Simulation summary

We ran SevenNet-0 (machine-learned potential) on KV2Br5Cl (space group Cm) and found that its volume is 31.8 Å³/atom.

When a (110) thin film of FePd2Zn (about 8 Å thick, with Ga for the outermost Zn) is calculated with PBEsol+DMFT, the calculated band gap is 0.00 eV.

We ran SevenNet-l3i5 (machine-learned potential) on In substituting for Al in Zr3AlC2 MAX phase (space group P63/mmc) (1 in 6) and found that its substitution energy is -0.21 eV.

When the GaAl2BN4(100) surface (space group I-4) (10.6 Å film) is calculated with DFT-HSE06 (remark: doubtful: a missing or small moment may come from starting with too little spin, or none), the calculated smallest direct gap is 0.599 eV.

When a (001) thin film of ScZr2Fe (about 8 Å thick (on the ordered crystal's own axes), with Ru for the outermost Fe) is calculated with DFT-PBEsol, the mean distance to the nearest neighbour is 2.487 Å, the height between the outermost atoms is 7.518 Å and the distance from a replaced site to the nearest atom of the rest of the film is 2.524 Å.

When Sn_Sb in La3Mn2Sb3O14 (space group R-3m) (1 in 6) is calculated with DFT-r2SCAN, the lattice constant a is 7.543 Å, the lattice constant c is 17.79 Å, the mean distance from the doped site to its 6 nearest neighbours is 2.064 Å and the change in volume per atom is -0.713 %.

When Bi substituting for W in wolframite-type MgWO4 (space group P2/c) (1 in 8) is calculated with v2-sregTM, the net spin moment of the cell is 1.003 μB and the largest spin moment on one atom is 0.264 μB.

We ran SevenNet-0 (machine-learned potential) on Zr4SnPN2 (space group P-6m2) and found that its bulk modulus is 152 GPa.

We ran rVV10 on ordered W3Se1.5S0.5 (space group Amm2) and found that its density of states within about 0.4 eV of the Fermi level is 0.837 states/eV per atom.

We ran DFT-r2SCAN on TiW2MoAl12 (space group Pmm2) and found that its density of states within about 0.4 eV of the Fermi level is 0.367 states/eV per atom.

We ran HISS on PrRuSi2 (space group P21/m) and found that its net magnetic moment is 0.51 μB/atom.

We ran mBEEF on an atomically thin sheet of In3Ga3SSe5 (space group Cm) (2 layers) (remark: doubtful) and found that its electron affinity is 4.34 eV.

We ran PET-OMAD-S (machine-learned potential) on Ge5Te6 (space group C2/m) (remark: without LO-TO splitting) and found that its highest zone-center phonon frequency is 175 cm-1.

We ran DFT-PBEsol on V_Cr^{0} in Mo5Cr4 (space group I4/mmm) (27-atom cell, Cr-rich) (remark: doubtful) and found that its formation energy is 2.88 eV.

We ran DFT-r2SCAN on a neutral Ti-on-Zr antisite in Zr2Ti3N5 (space group Immm) (50-atom cell) and found that its density of states within about 0.4 eV of the Fermi level is 0.426 states/eV per atom.

When the CuV2O6(110) surface (space group P-1) (12.8 Å film) is calculated with DFT-PBEsol, the mean distance to the nearest neighbour is 1.715 Å, the distance between the film's outermost nuclei is 13.56 Å and the shortest distance between two atoms is 1.586 Å.

We ran DFT-r2SCAN on Vac_V^{0} (site 3 of 3) in V5Al2C3 (space group R-3m) (40-atom cell, from the pure elements) and found that its formation energy is 3.42 eV.

We ran DFT-r2SCAN on Bi substituting for Sb (4-fold site) in La2Ni4GeSb3 (space group P-4m2) (1 in 12) and found that its lattice constant a is 4.412 Å, its lattice constant c is 10.03 Å, its mean distance from the doped site to its 4 nearest neighbours is 2.559 Å and its change in volume per atom is 0.608 %.

When a (101) thin film of Hf3Ru2Pd (about 12 Å thick ({310} on the underlying cubic axes), with Co for the outermost Ru) is calculated with DFT-r2SCAN, the net magnetic moment is 0.14 μB/atom.

When Ag substituting for In in PdAu4In2 (space group Cmmm) (1 in 8) is calculated with MS-B86bl (remark: doubtful: it includes the strain energy of another functional's geometry), the substitution energy is 0.61 eV.

When the CaAu2GaGe(100) surface (space group P4/nmm) (4.3 Å film) is calculated with DFT-PBEsol, the surface energy is 0.82 J/m2.

When ordered Si0.25Ge0.75S (space group Cm) is calculated with r2SCAN+D3(BJ)-ATM, the calculated band gap is 0.20 eV.

When V_Cr^{0} (next to 4 Cr and 8 Ni) in Cr3Ni5 (space group Cmmm) (32-atom cell) is calculated with DFT-r2SCAN (remark: doubtful), the density of states within about 0.4 eV of the Fermi level is 1.087 states/eV per atom, the spin polarisation near the Fermi level is 36.50 %, the net spin moment of the cell is 22.68 μB and the largest spin moment on one atom is 2.888 μB.

We ran WC on V_Cs^{0} in Cs2InCl5 (space group I4mm) (32-atom cell, from the pure elements) (remark: doubtful: it includes the strain energy of another functional's geometry) and found that its formation energy is 6.00 eV.